Ta3V8Mo (space group P3m1) | DFT (r2SCAN) | optical reflectivity R at 450 nm 62 % | optical reflectivity R at 550 nm 63 % | optical reflectivity R at 633 nm 62 % | optical reflectivity R at 650 nm 62 %
Mg₃SnZn₈ (space group P3m1, trigonal) | DFT (r2SCAN) | optical reflectivity R at 450 nm 84 % | optical reflectivity R at 550 nm 83 % | optical reflectivity R at 633 nm 83 % | optical reflectivity R at 650 nm 83 %
AuGe₄La₂Pt₃ (space group P-4m2, tetragonal) | DFT (r2SCAN) | optical reflectivity R at 450 nm 46 % | optical reflectivity R at 550 nm 45 % | optical reflectivity R at 633 nm 49 % | optical reflectivity R at 650 nm 49 %
AgCFeSc₂ (space group P4/mmm, tetragonal) | DFT (r2SCAN) | optical reflectivity R at 450 nm 41 % | optical reflectivity R at 550 nm 44 % | optical reflectivity R at 633 nm 44 % | optical reflectivity R at 650 nm 44 %
RhTe₂Ti₆ (space group P-62m, hexagonal) | DFT (r2SCAN) | optical reflectivity R at 450 nm 52 % | optical reflectivity R at 550 nm 52 % | optical reflectivity R at 633 nm 59 % | optical reflectivity R at 650 nm 60 %
Ru₂SbSc (space group Fm-3m, cubic) | DFT (r2SCAN) | optical reflectivity R at 450 nm 44 % | optical reflectivity R at 550 nm 56 % | optical reflectivity R at 633 nm 54 % | optical reflectivity R at 650 nm 53 %
HgIn4SnS8 (space group R3m) | DFT (r2SCAN) | optical reflectivity R at 450 nm 30 % | optical reflectivity R at 550 nm 26 % | optical reflectivity R at 633 nm 24 % | optical reflectivity R at 650 nm 23 %
CuGa₂Ti₂ (space group P4/mbm, tetragonal) | DFT (r2SCAN) | optical reflectivity R at 450 nm 49 % | optical reflectivity R at 550 nm 55 % | optical reflectivity R at 633 nm 53 % | optical reflectivity R at 650 nm 53 %